Computed values

Compound  System  Functional  Remark  Arrhenius activation energy of the reaction from the adsorbed state (400 °C) [eV]  Log10 of the rate constant of the reaction from the adsorbed state in s⁻¹ (400 °C)  Log10 of the reverse rate constant in s⁻¹ (400 °C)  Log10 of the forward rate per site in s⁻¹, ignoring the reverse reaction (400 °C)
SiO2 (amorphous, dried, strained exposed Si, 1.4 free OH/nm²)  reaction MoO2Cl2 → MoO2Cl2* (in which the surface's O-Si bond parts) at a full inhibitor layer of aniline (bound by aniline → C6H6N* + H*; 1.4 per nm²), less one molecule per cell,, at a gas pressure of 10 Pa, in a 1.45 nm² simulation cell  transition-state theory on rev-vdW-DF2//r2SCAN+rVV10  not checked against measurements; an unconfirmed saddle; one patch of a glass that a learned potential made; the slab has a lower form; with estimated vibrations  0.39  10.3  2.5  1.5